Simulation summary

romarchite (SnO)
functional: MACE-MPA-0 (machine-learned potential)
remark: doubtful: it includes the strain energy of another functional's geometry
enthalpy of formation: -1.39 eV per atom
lab value: formation enthalpy -286 kJ/mol, or -1.48 eV/atom (tetragonal)

SnSi2Ge3 (Cmc2_1, orthorhombic)
functional: PET-OMAD-S (machine-learned potential)
enthalpy of formation: 0.03 eV per atom

Ni2CoFe2 (Imm2, orthorhombic)
functional: DFT (r2SCAN)
remark: doubtful: it includes the strain energy of another functional's geometry
enthalpy of formation: -0.06 eV per atom

CoCdTe2 (R3m, rhombohedral)
functional: MACE-MPA-0 (machine-learned potential)
remark: not the ground state
enthalpy of formation: -0.06 eV per atom